First-principles data

With PBE, we obtain for the tantalum chromium molybdenum carbide TaCrMoC3 in P3m1 a heat of formation of -0.13 eV/atom.